OH-covered amorphous SiO$_2$ (4.1 nm⁻²), etch step (*O)SiF3 + HF(g) → *OH + SiF4(g) (HF breaking the last Si-O back bond; once the site has reacted with 1 HF), bonded neighbors of one Si in the initial state: F (1.56 Å), F (1.57 Å), F (1.57 Å), O (1.59 Å), lateral cell area 1.45 nm²
functional: r²SCAN+rVV10
remark: one patch of a glass that a learned potential made; one site of one small amorphous model; the saddle covers only part of the step; the surface is metastable, as it has a lower form
zero-point correction to the activation barrier from the adsorbed state: -0.08 eV
zero-point correction to the apparent activation barrier, measured from the separated reactants: 0.00 eV

bare Ir(111) facet, reaction F* + H* → HF (ligand's removal by adsorbed hydrogen; following HF → F* + H*), A = 1.02 nm² per surface cell
functional: r²SCAN+rVV10
zero point energy correction to the activation barrier from the path's start: -0.09 eV
change in the reaction energy on including ZPE, with the products fully separated: 0.05 eV

otherwise H-saturated Si(001)(2×1), reaction SiH2* → Si* + H2(g) (elimination from an adsorbed fragment; the group's H leaves with one of its own H atoms) bridging the two atoms of one dimer (Si and Si), A = 2.36 nm² per surface cell
functional: r²SCAN+rVV10
E$_{ZPE}$(TS) − E$_{ZPE}$(initial state): -0.13 eV
change in the reaction energy on including ZPE, with the products fully separated: -0.15 eV

clean germanium (001) surface with a 2×1 reconstruction, reaction SiHCl3(g) → SiCl3* + H* (dissociative adsorption) at neighbouring atoms of two dimers in one row (bare Ge and bare Ge), A = 2.56 nm² per surface cell
functional: r²SCAN+rVV10
zero-point energy correction to the activation energy from the adsorbed state: -0.06 eV
ΔZPE of the transition state relative to the separated reactants: -0.06 eV
zero-point vibrational energy (ZPVE) correction to the adsorption energy of the reactant before it reacts: 0.01 eV
zero-point vibrational energy (ZPVE) correction to the reaction energy of the product relative to the separated reactants: -0.01 eV

β-Si3N4(0001) with 6.0 OH and 6.0 NH per nm², etch step (*N)2(*NH)Si(OH) + HF(g) → (*N)2SiF(OH)···*NH2 (HF adding across the Si-N back bond (to *NH)), 1.50 nm² cell
functional: r²SCAN+rVV10
remark: the surface is metastable, as it has a lower form
ZPE correction to the activation energy from the adsorbed state: 0.04 eV
ZPE(TS) − ZPE(separated reactants): 0.12 eV
zero-point vibrational energy (ZPVE) correction to the pre-reaction adsorption energy: 0.08 eV
change in zero-point energy from the separated reactants to the product: 0.16 eV

clean germanium (001) surface with a 2×1 reconstruction, reaction Si (second layer) + Ge (top layer) → Si (top layer) + Ge (second layer) (direct exchange between the top two layers; the two bonded atoms swap places directly, with no adatom or vacancy to help), A = 2.56 nm² per surface cell
functional: r²SCAN+rVV10
E$_{ZPE}$(TS) − E$_{ZPE}$(initial state): -0.04 eV
ZPE correction to the reaction energy: 0.00 eV

clean GaN(000$\bar{1}$)-(2×2) with Ga adatoms, reaction H2(g) → H* + H* (dissociative adsorption; H goes to the N rest atom and H to the Ga adatom) at an adatom and the nearest rest atom (bare Ga and bare N), A = 1.05 nm² per surface cell
functional: r²SCAN+rVV10
zero-point energy correction to the activation energy from the adsorbed state: -0.01 eV
ΔZPE of the transition state relative to the separated reactants: 0.07 eV
zero-point vibrational energy (ZPVE) correction to the adsorption energy of the reactant before it reacts: 0.08 eV
zero-point vibrational energy (ZPVE) correction to the reaction energy of the product relative to the separated reactants: 0.24 eV

H-covered In0.5Ga0.5P(001)-2×2, reaction Zn(CH3)2(g) + H* → ZnCH3* + CH4(g) (exchange with a surface group; the molecule's C atom bonds to the surface group's H atom, and the rest of the molecule stays on the surface) at a surface P atom, one H on each dimer, 1.28 nm² cell
functional: r²SCAN+rVV10
remark: one random arrangement of the alloy
zero-point energy correction to the activation energy from the adsorbed state: -0.08 eV
ΔZPE of the transition state relative to the separated reactants: -0.05 eV
zero-point vibrational energy (ZPVE) correction to the adsorption energy of the reactant before it reacts: 0.03 eV
zero-point correction to ΔE$_{rxn}$, from the separated reactants to the separated products: 0.06 eV

otherwise H-covered 4H-SiC(0001) with bilayer steps, reaction N2(g) → N2* (addition to dangling bonds; one N atom bonds to each site) at an atom of a step's edge and a top atom bonded to it (bare C and bare Si), 2.62 nm² cell
functional: r²SCAN+rVV10
zero-point energy correction to the activation energy from the adsorbed state: 0.03 eV
ΔZPE of the transition state relative to the separated reactants: 0.06 eV
zero-point vibrational energy (ZPVE) correction to the adsorption energy of the reactant before it reacts: 0.04 eV
zero-point vibrational energy (ZPVE) correction to the reaction energy of the product relative to the separated reactants: 0.09 eV

clean strained Si(001)-(2×1), ε$_∥$ = −1.5%, reaction Al (second layer) + Si (top layer) → Al (top layer) + Si (second layer) (direct exchange between the top two layers; the two bonded atoms swap places directly, with no adatom or vacancy to help), A = 2.29 nm² per surface cell
functional: r²SCAN+rVV10
remark: the reference surface relaxed to a lower form
E$_{ZPE}$(TS) − E$_{ZPE}$(initial state): -0.05 eV
ZPE correction to the reaction energy: 0.01 eV

hydroxylated bixbyite In$_2$O$_3$(111) with 3.4 bridging OH/nm², reaction O-H* + Hf(NEtMe)4 → O-Hf(NEtMe)3* + HNEtMe (first ligand exchange), A = 1.78 nm² per surface cell
functional: r²SCAN+rVV10
zero-point energy correction to the activation energy from the adsorbed state: -0.09 eV
ΔZPE of the transition state relative to the separated reactants: -0.06 eV
zero-point vibrational energy (ZPVE) correction to the adsorption energy of the reactant before it reacts: 0.03 eV
zero-point correction to ΔE$_{rxn}$, from the separated reactants to the separated products: 0.05 eV

Mo(110) with 8.0×10¹⁴ O/cm² on its terrace, etch step *MoO2 + *O → MoO3(g) (the Mo is an adatom, and takes O from the terrace), surface area of 1.12 nm² per cell
functional: r²SCAN+rVV10
remark: the saddle may be that of another motion
ZPE(TS) − ZPE(IS): -0.02 eV